DFT results

crystal & space group & system & theory & ²⁷Al C$_Q$ [MHz] & N↑ − N↓ in the atom's Voronoi cell [electrons] \\
\hline
AlN (aluminium nitride) & - & Hg$_{\mathrm{Al}}$, charge 0, spin 1/2, about C3v symmetry, nucleus: Al with 4 N at 1.89 to 1.92 Å, 7.17 Å from the atom with the most spin & r2SCAN on HSE06 geometries & 2.62 & 0.004 \\
alpha-aluminum(III) oxide & R$\bar{3}$c & Re$_{\mathrm{Al}}$, charge -1, spin 1/2, about C1 symmetry, nucleus: Al with 6 O at 1.85 to 2.00 Å, 3.55 Å from the atom with the most spin & r2SCAN on HSE06 geometries & -5.21 & 0.004 \\